In8PbO8 (Fm-3m, no. 225) by PBEsol -> net spin moment 0.0 Bohr magnetons per atom